Calculated properties

r²SCAN gives Y4Sc2C3S3 [C2/c] an electron mass (along a) of 0.23 m_e, an electron mass (along b) of 0.25 m_e and an electron mass (normal to the ab plane) of 0.72 m_e.
r2SCAN+U+rVV10 predicts that RbKMnBr4 [P21/m] has an electron mass (at 15° from [101]) of 0.44 m_e, an electron mass (along [10−1]) of 0.45 m_e and an electron mass (along b) of 0.46 m_e.
r²SCAN gives CaSi [P212121] an electron mass (along a) of 0.73 m_e, an electron mass (along b) of 0.89 m_e and an electron mass (along c) of 1.3 m_e.
r²SCAN gives Ag5VO4F2 [Amm2] an electron mass (along a) of 1.2 m_e, an electron mass (along b) of 1.5 m_e and an electron mass (along c) of 1.8 m_e.
r2SCAN+U predicts that Na2PbCoO4 [I-4] has an electron mass (in the ab plane) of 0.40 m_e and an electron mass (along c) of 0.18 m_e.
r2SCAN+rVV10 predicts that PtO2N2 [R-3m] has an electron mass (in the ab plane) of 3.0 m_e and an electron mass (along c) of 7.4 m_e.
r2SCAN+U+rVV10 predicts that Mn3FeO8 [R-3m] has an electron mass (in the ab plane) of 1.3 m_e and an electron mass (along c) of 1.6 m_e.
r²SCAN predicts that BaAg2F8 [I422] has an electron mass (in the ab plane) of 15 m_e and an electron mass (along c) of 5.0 m_e.
r2SCAN+rVV10 predicts that K3PrTb2Se6 [C2/m] has an electron mass (along b) of 0.47 m_e, an electron mass (along a) of 0.47 m_e and an electron mass (normal to the ab plane) of 0.72 m_e.
r2SCAN+rVV10 gives Rb3Ce2YS6 [C2/m] an electron mass (at 3° from the normal to the ab plane) of 0.98 m_e, an electron mass (at 3° from a) of 1.2 m_e and an electron mass (along b) of 1.2 m_e.
r2SCAN+rVV10 gives HgCdCl2 [R-3m] an electron mass (in the ab plane) of 0.44 m_e and an electron mass (along c) of 0.36 m_e.
r²SCAN gives RbGa3P6O20 [C2221] an electron mass (along c) of 0.55 m_e, an electron mass (along b) of 0.56 m_e and an electron mass (along a) of 0.57 m_e.